| compound | case | functional | remark | result |
|---|---|---|---|---|
| tungsten-containing Σ = 7 (321)[-111] symmetrical tilt boundary in face-centred cubic Cu | solute concentration per unit boundary area: 1.05 nm⁻² | PBEsol | the same calculation in r2SCAN missed its lab check | lowest segregation energy E_seg,min with respect to the most stable solute site in bulk Cu (negative if bound) -0.54 eV |
| a Ga dangling bond (backed by three N) with added O near the interface of Si3N4 on the polar faces of GaN | 0.6 Å into the GaN from interface 1, the Ga face, (0001), of GaN against Si3N4 | HISS | one site in one model; the defect moves or rebonds away from this site; the site was built around H, so may be tight; a lower structure may be missing; the passivant also bonds to other atoms; not checked against measurements | energy released on binding a free O atom, with the defect in charge state -1 both before and after 7.28 eV; energy cost of removing the bound O as a free atom with EF at the conduction band edge of GaN 7.28 eV |
| sapphire (Al2O3) | point defect Os_Al, charge +2, spin 3/2, about C3 symmetry, nucleus: Al with 6 O at 1.84 to 1.96 Å, 3.33 Å from the atom with the most spin, mean of 3 alike | PBEsol on HSE06 geometries | - | aluminum-27 nuclear quadrupole coupling eQV_zz/h -1.96 MHz; local spin population from Voronoi analysis 0.007 electrons |
| reaction 7 AlH3(N(CH3)3)(g) + 3 [CuCl]3(g) → Cu9Al4(s) + 3 AlCl3(g) + 7 N(CH3)3(g) + 21/2 H2(g) | - | RPBE//rev-vdW-DF2 | this method missed its lab check, putting depositions too far uphill | ΔE_elec of reaction -12.89 eV; reaction free energy at 200 °C with each gas at 1 bar -18.84 eV; reaction free energy at 300 °C with each gas at 1 bar -19.99 eV; reaction free energy at 400 °C with each gas at 1 bar -21.16 eV |